* baddeleyite-type HfO₂, Na_Hf defect, net magnetization 0 μB (q = -1), 1 μB (q = -2): DD-r2SCAN + one-dimensional multiphonon theory with HSE06 coupling (remark: one charge is never the lowest (negative U); the carrier changes its orbital on the way; one vibration describes it poorly; the host also self-traps holes; from an extrapolated curve; other routes probably dominate; such values missed their lab check badly, and real capture can be far faster) direct multiphonon capture cross-section at 300 K (hole capture at charge -2) 4.3e-23 cm²